Formula, Space group, Method, Result
monoclinic Ag₂AuF₆, C2/c, r²SCAN, average volume per atom 15.8 Å3/atom
orthorhombic SrCu₅P₃, Cmcm, r²SCAN, average interband ε₂ between 800 and 2500 nm 21
Y4HfAs5, I4/m, r²SCAN, optical reflectivity R at 450 nm 38 %; optical reflectivity R at 550 nm 39 %; optical reflectivity R at 633 nm 36 %; optical reflectivity R at 650 nm 36 %
Mg2Ag2Au, C2/m, r²SCAN, 4d-projected local density of states at the Fermi level per eV per silver atom 0.027; 5d-projected local density of states at the Fermi level per eV per gold atom 0.042
La2Ni4AgSi3, P-4m2, r²SCAN, imaginary part of the interband dielectric function at 3 eV 10; imaginary part of the interband dielectric function at 5 eV 8.5
tetragonal PbCdIn₂Cl₆, P4mm, r²SCAN+rVV10, magnitude of e²qQ/h at the In site 10.7 MHz; highest zero-field quadrupole resonance frequency of the In nuclei 1.77 MHz
rhombohedral CsZn₂PuBr₈, R3̄, r²SCAN+rVV10, in-plane (ab) electron effective mass 47 m_0
monoclinic Ca₈Mg₂Ni, C2/m, r²SCAN, Ni 3d electron count per atom (filled states) 9.2; band center ε_3d − E_F of occupied Ni states -1.44 eV
monoclinic RbCaTiBr₆, C2/c, r²SCAN+U+rVV10, formation energy from the elements -1.83 eV atom⁻¹
orthorhombic Li₂(SH)(SeH), Pmc2₁, HSE, calculated minimum direct band gap 4.14 eV; calculated band-gap energy (incl. SOC) 4.12 eV
monoclinic SrFeO₃, P2₁/m, r²SCAN+U, spacing between the uppermost valence band and the next one of like spin 0.03 eV
In3TeI7, P3m1, r²SCAN+rVV10, average Bader volume per In atom 18.3 Å3; average Bader volume per Te atom 40.7 Å3; average Bader volume per I atom 45.2 Å3
monoclinic Pb₃SI₃Br, P2₁/m, HSE, calculated minimum direct band gap 2.73 eV; calculated band-gap energy (incl. SOC) 2.15 eV; calculated lowest direct bandgap including spin-orbit interaction 2.23 eV
cubic Ti₈ON₇, Fm3̄m, r²SCAN, EFG V_zz (O) 0.00 ×10²¹ V/m²
orthorhombic RhPd₅, Cmmm, r²SCAN, ρλ product along the least favorable axis 9.38 ×10⁻¹⁶ Ω m²; transport spin polarization 20 %
InGa2Te3, C2/m, HSE, calculated energy band gap 1.62 eV